Calculated properties

Within transition-state theory on RPBE//r2SCAN+rVV10, the reaction As(CH3)3(g) → As(CH3)2* + CH3* (dissociative adsorption; As(CH3)2 goes to the As atom and CH3 to the In atom) at two bonded surface atoms (bare In and bare As) on clean InAs(110) (1.57 nm² cell) (remark: r2SCAN+rVV10 missed its lab check on barriers; a lower path may exist) is found to have a log10(rate/s⁻¹) per free site from the gas at 1 Torr, 400 °C of -14.7, a log10(rate/s⁻¹) per free site from the gas at 1 Torr, 550 °C of -11.6 and a log10(rate/s⁻¹) per free site from the gas at 1 Torr, 700 °C of -9.5.
Si on Ga's site next to Ti on Ga's site in β-Ga2O3 in C2/m (charge +1, spin 1/2, on the Ga site with 4 O at a mean 1.84 Å and the Ga site with 6 O at a mean 2.00 Å, about Cs symmetry, nucleus: O with 2 Ga at 1.85 Å and 1 Ti at 1.96 Å, 1.96 Å from the atom with the most spin) was studied in DD-PBE0 on HSE06 geometries, where its isotropic ¹⁷O HFCC equals 4.06 MHz, its ¹⁷O dipolar hyperfine coupling T (A∥ = a_iso + 2T) equals 0.52 MHz, its nuclear quadrupole coupling constant of ¹⁷O equals 5.14 MHz and its N↑ − N↓ in the atom's Voronoi cell equals -0.004 electrons.
An N atom (in C11H22HfN3; bonded to 2 C and Hf, and to Si of the surface; one of 2 alike) of reacted HfCp(NMe2)3 (split into C11H22HfN3 (on N and Si) and H (on N)) on pristine β-Si3N4(0001) (areal coverage of 0.67 per square nanometer) was studied in r2SCAN+rVV10 (remark: the surface is metastable, as it has a lower form; other products may be lower), where its shortest N–C bond equals 1.48 Å, its longest N–C bond equals 1.50 Å, its bond distance R(N–Hf) equals 2.37 Å, its N(adsorbate)-Si(surface) bond distance equals 1.86 Å and its height above the topmost non-hydrogen atom of the adsorbate-free surface equals 1.5 Å.
Within r2SCAN-D4//ωB97X-D3(BJ), the gas-phase reaction of RuF5 with HN(CH3)2 to form Ru(N(CH3)2)F4 by proton transfer and HF elimination (remark: the same calculation in ωB97M-V missed its lab check on activation energies; spin-contaminated) is found to have an enthalpy barrier at 298 K with respect to the free reactants on the doublet potential energy surface of -59.8 kJ/mol.
one F atom replacing one O atom in a-InGaZnO4 at a reduced density of 5.53 g/cm³ (site-averaged value) was studied in HISS (remark: a learned potential made the glass; not checked against measurements; a lower hop is often missed; one hop doesn't show how mobile it is; the sites that gave a value needn't be typical), where its lowest single-hop migration barrier of F, charge +1 equals 1.58 eV.
Within RPBE on rescaled rev-vdW-DF2 geometries, H in place of one Si atom in the top plane of the Ni/Si-terminated NiSi(010) surface (axes b < a < c, H sits at the side of the vacancy, whose formation is included) (remark: the same calculation in rev-vdW-DF2 missed its lab check on pure metals) is found to have an E_sub(H_Si), references ½ H2 gas and solid Si of 0.52 eV and a seg. energy (ref. like site at depth 5.0 Å, negative favors this site) of -1.02 eV.
HCOOH* to HCO* + OH* conversion on an acac-precovered Ir(111) surface (1.9 acac per nm²) (1.61 nm² cell, acac: acetylacetonate) was studied in harmonic transition-state theory on optB88-vdW//rev-vdW-DF2 (remark: the same calculation in rev-vdW-DF2 missed its lab check on clean surfaces' barriers), where its log10(k_1/s⁻¹), forward step, T = 200 °C equals 8.6, its log10(k_1/s⁻¹), forward step, T = 300 °C equals 9.1, its log10(k_1/s⁻¹), forward step, T = 400 °C equals 9.5 and its common logarithm of the rate constant of the back reaction in s⁻¹ per site, at 300 °C and unit coverages equals 8.7.
Within HSE06, rhodium on the lithium site (Rh(Li)) in ferroelectric LiNbO3 (remark: this charge state isn't settled) is found to have a nearest-neighbour Rh–O distance, charge state -2 of 2.01 Å and a Rh displacement from the ideal lattice site, charge state -2 of 0.97 Å.